| Formula | Space group | Theory | Result |
|---|---|---|---|
| MgV2Ru3 | P4/mmm | r²SCAN | wavelength of the reflectance dip 390 nm; reflectance at the dip 62 % |
| Y$_4$RhS$_3$ | Cmmm | r²SCAN | K$_0$ 84 GPa |
| Ca$_3$Al$_2$Ge$_2$ | Immm | r²SCAN | average QTAIM charge of Ca 1.36 e; average QTAIM charge of Ge -2.39 e |
| Cs2TiTe2S | C2/m | r²SCAN+rVV10 | principal EFG component V$_{zz}$ at the Ti site 3.39 ×10²¹ V/m²; titanium electric field gradient (EFG) asymmetry parameter 0.39; unsigned quadrupole coupling constant (QCC) of Ti 20.2 MHz; highest Ti NQR frequency 4.27 MHz; principal EFG component V$_{zz}$ at the S site -1.21 ×10²¹ V/m²; sulfur electric field gradient (EFG) asymmetry parameter 0.87 |
| ThCr2Si2-type LaCo$_2$P$_2$ | - | r²SCAN | electron occupation of the 5d subshell per lanthanum atom 2.2; electron occupation of the 4f subshell per lanthanum atom 0.2; occupied La 4f band center relative to the Fermi level -1.88 eV; electron occupation of the 3d subshell per cobalt atom 8.0; occupied Co 3d band center relative to the Fermi level -2.29 eV; electron occupation of the 3p subshell per phosphorus atom 3.7 |
| Ca2InAl | Amm2 | r²SCAN | 450 nm reflectance 56 %; 550 nm reflectance 57 %; 633 nm reflectance 62 %; 650 nm reflectance 63 % |
| Tl$_3$Bi$_2$Cl$_6$F$_3$ | P321 | r²SCAN+rVV10 | average Bader volume per Tl atom 31.7 Å³; average Bader volume per Bi atom 19.7 Å³; average Bader volume per Cl atom 29.9 Å³; average Bader volume per F atom 17.1 Å³ |
| CaMgAuIn | Cmc2$_1$ | r²SCAN | wavelength of the reflectance dip 620 nm; reflectance at the dip 53 % |
| Ca$_8$H$_2$As$_4$O | I4/mmm | HSE | calculated smallest valence-to-conduction band separation at the same k-point 1.88 eV; calculated band gap including spin-orbit coupling 1.82 eV |
| C$_{14}$H$_{28}$Al$_4$B$_2$Br$_{14}$N$_4$ | P$\bar{1}$ | r²SCAN+rVV10 shifted to the HSE06 gap | n$_∞$ 1.74; electronic dielectric constant 3.02; RI at 589 nm 1.78; long-wavelength birefringence 0.145; 589 nm birefringence 0.195; Abbe number (ν$_d$) 20 |
| V$_2$RhPt$_3$ | Pmm2 | r²SCAN | vanadium 3d density of states at the Fermi energy per eV per vanadium atom 1.06; rhodium 4d density of states at the Fermi energy per eV per rhodium atom 0.54; platinum 5d density of states at the Fermi energy per eV per platinum atom 0.31 |
| Y$_2$CuSn$_6$ | Cmmm | r²SCAN | electron occupation of the 4d subshell per yttrium atom 2.2; occupied Y 4d band center relative to the Fermi level -2.27 eV; electron occupation of the 3d subshell per copper atom 9.7; occupied Cu 3d band center relative to the Fermi level -3.78 eV; electron occupation of the 5s subshell per tin atom 1.5; occupied Sn 5s band center relative to the Fermi level -7.32 eV |